First-principles data

Q: What does rev-vdW-DF2 give for the reaction Rh(PF3)2* → Rh(PF3)* + PF3* on Rh(111) (remark: an earlier saddle may be higher)?
A: The length of the breaking Rh-F bond in the transition state is 2.85 Å, the abs(ν_imag) at the TS, rigid slab is 27 cm^-1, the net charge on the adsorbate at the saddle point (Bader partitioning) is 0.06 e and the ΔE_ZPE‡ for the forward reaction is -0.01 eV.